With r2SCAN+D3(BJ)-ATM, we obtain for Sn3HfS8 [P-3m1, No. 164] a volume of 23 Å³ per atom.

Measurements on bulk Ag (Fm-3m) find a band gap of 0 eV (a metal, no gap). Calculations on a (0001)-oriented 4H-Ag surface (16.7 Å film) with DFT (PBE) yield a computed band gap of 0.0 eV.

Measurements on Mg0.5Zn0.5O (alloy) find a band gap of 4.5 eV (film). Calculations on MgZnO2 [R-3m] with PBE+D3 yield a computed widest gap near the Fermi level of 2.455 eV and a computed gap between filled and empty levels of 2.455 eV.

With DFT (r2SCAN), we obtain for a neutral Na vacancy (6-fold site) in Na2FeO4 [Cmcm] (28-atom cell) a computed gap between filled and empty levels of 0.000 eV.

Calculations on a (11-20)-oriented ordered LiTa0.5Nb0.5O3 surface [R-3, No. 148] (10.3 Å film) with vdW-DF-C09 yield an electron affinity of 3.8 eV.

Calculations on a neutral Si vacancy in SrSi2 [R-3m] (36-atom cell, Si-rich) with vdW-DF-C09 yield a formation energy of 2.6 eV.

With DFT (LDA), we obtain for a (010)-oriented ordered ZnS0.75Se0.25 surface [Cm, No. 8] (7.8 Å film) a computed smallest direct gap of 2.422 eV.

With BLYP, we obtain for a (010)-oriented ordered PtGe0.5Si0.5 surface [P2_1/m, No. 11] (7.3 Å film) (remark: doubtful: it includes the strain energy of another functional's geometry) a surface energy of 0.9 J/m².

With DFT (PBEsol), we obtain for a carbon dopant on a nitrogen site (C(N)) (next to 2 Al) in Al2In2N3P [Cm, No. 8] (1 in 12) a lattice constant a of 12.89 Å, a lattice constant b of 3.422 Å, a lattice constant c of 6.101 Å, a mean distance from the doped site to its 2 nearest neighbours of 1.955 Å and a change in volume per atom of 0.446 %.

With DFT (LDA), we obtain for an antimony dopant on an arsenic site (Sb(As)) (next to 3 Al and 1 Ga) in Al3Ga4BN4As4 [P3m1, No. 156] (1 in 8) a substitution energy of 1.8 eV.

With PBE+D3(BJ), we obtain for Zr3S4Se2 [C2/m] a highest zone-centre vibration of the computed cell of 317.7 cm⁻¹.

In experiments on bulk GeO2 (hexagonal, quartz type, P3121), the band gap is 6.6 eV. With HSE06@PBE, we obtain for a (0001)-oriented alpha-quartz GeO2 surface [P3_221, No. 154] (9.6 Å film) a computed smallest direct gap of 5.329 eV.

Calculations on a (110)-oriented slab of Al2AgCo (about 8 Å thick (on the ordered crystal's own axes)) with WC yield a net magnetic moment of 0.0 μB per atom.

Calculations on the (111) face of awaruite (Ni3Fe) (4.0 Å film) with SevenNet-0 (machine-learned potential) yield a surface energy of 1.8 J/m².

With DFT (PBE), we obtain for a neutral lanthanum vacancy (V(La)) (site 1 of 2) in WHfLa2O8 [Pc, No. 7] (24-atom cell) a mean outward shift of the defect site's first shell of neighbours of 0.223 Å and a largest shift of a host atom of 0.457 Å.

With PBEsol+D3(BJ), we obtain for Ga5AlN6 [P31m] a computed band gap of 2.3 eV.